Computed values

DFT-r2SCAN run on GaZn₂Hf (P4/mmm) finished: plasma frequency = 5.38 eV, Fermi velocity v_F (rms) = 8.22 ×10⁵ m/s, product of resistivity and mean free path = 14.9 ×10⁻¹⁶ Ω m², min. plasma freq. = 4.97 eV, maximum plasma frequency = 5.58 eV, product of resistivity and electron mean free path along the most favourable axis = 13.9 ×10⁻¹⁶ Ω m²
DFT-r2SCAN run on GaZn₅Y₂ (Cmcm) finished: plasma frequency = 3.24 eV, Fermi velocity v_F (rms) = 4.05 ×10⁵ m/s, product of resistivity and mean free path = 20.8 ×10⁻¹⁶ Ω m², min. plasma freq. = 2.55 eV, maximum plasma frequency = 3.78 eV, product of resistivity and electron mean free path along the most favourable axis = 15.5 ×10⁻¹⁶ Ω m²